Calculated properties

- chlorinated monoclinic HfO2(-111), with 9.2 Cl per nm², reaction Hf* + Cl* + CH3OH(g) → Hf(OCH3)* + HCl(g) at a top Hf atom (originally bonded to 4 O and 3 Cl), 1.31 nm² cell: RPBE//r²SCAN+rVV10 (remark: not checked against measurements; includes the strain of a crowded layer; may include a rearrangement of the surface) energy change on ligand uptake -0.24 eV
- fluorine-terminated m-HfO2(-111) with a F surface density of 18.3 nm⁻², reaction Hf(OCH3)* + F* + CH3OH(g) → Hf(OCH3)2* + HF(g) at a top Hf atom (originally bonded to already come out onto the surface, 6.3 Å from its site, and has 6 F), reconstructed surface, 1.31 nm² cell: ωB97M-V//r²SCAN+rVV10 (remark: not checked against measurements; includes a rearrangement of the surface; the surface has many rebuilt forms, and lower ones may exist; the surface is metastable, as it has a lower form) energy change on ligand uptake 0.14 eV
- SnF4(001) slab, reaction Sn(CH3)* + F* + Al(CH3)3(g) → Sn(CH3)2* + AlF(CH3)2(g) at a top Sn atom (originally bonded to 6 F), 1.65 nm² supercell: ωB97M-V//r²SCAN+rVV10 (remark: not checked against measurements; a state may be metastable) energy change on ligand uptake -0.19 eV
- β-ZrF4(100) with one added ZrF4 unit, reaction Zr(CH3)* + F* + CH4(g) → Zr(CH3)2* + HF(g) at the added Zr atom (originally bonded to 6 F), 1.54 nm² supercell: ωB97M-V//r²SCAN+rVV10 (remark: not checked against measurements) energy change on ligand uptake 2.35 eV
- clean (10-10)-oriented slab of wurtzite ZnO, reaction Zn* + HCOOH(g) → Zn(HCOO)* + H* (on O) at a top Zn atom (originally bonded to 3 O), 1.34 nm² supercell: RPBE//r²SCAN+rVV10 (remark: not checked against measurements) energy change on ligand uptake -1.56 eV
- (010) surface of fluorinated β-Ga2O3, 11.6 F atoms/nm², reaction GaI2* + F* + SiI4(g) → GaI3* + SiFI3(g) at a top Ga atom (originally bonded to 3 F and 2 O), 1.37 nm² supercell: HSE06-D3(BJ)//r²SCAN+rVV10 (remark: not checked against measurements; a state may be metastable; the surface is metastable, as it has a lower form) energy change on ligand uptake -0.78 eV
- LaCl3(10-10) slab, reaction La* + THF(g) → La(THF)* at a top La atom (originally bonded to 8 Cl), 1.96 nm² supercell: rev-vdW-DF2//r²SCAN+rVV10 (remark: not checked against measurements) energy change on ligand uptake -1.14 eV
- SrF2(111) slab, reaction Sr(CH3)* + F* + Al(CH3)3(g) → Sr(CH3)2* + AlF(CH3)2(g) at a top Sr atom (originally bonded to 7 F), 1.29 nm² supercell: rev-vdW-DF2//r²SCAN+rVV10 (remark: not checked against measurements) energy change on ligand uptake 1.06 eV